First-principles data

crystal  system  functional  remark  segregation energy from the fifth atomic plane to the topmost plane (negative means favourable) [eV]  segregation energy from the fifth to the second atomic layer (negative if favourable) [eV]  relative energy of the impurity in the third vs. the fifth atomic layer (negative if the third is more stable) [eV]  E$_{seg}$(5→4) (negative = favourable) [eV]  segregation energy from the fifth atomic layer to the top atomic layer, with that site's H gone to the gas as ½ H2 (negative if favourable) [eV]
H-terminated (110) face of diamond  neutral N atom on C's site, surface cell area 1.07 nm²  HSE06-D3(BJ)//r2SCAN+rVV10  r2SCAN+rVV10 missed its lab check; a carrier lies partly on the slab's underside; its electronic state is in doubt; the deep dopant isn't neutral, so it depends on that reference  -0.55  -0.14  -0.05  -0.01  -2.58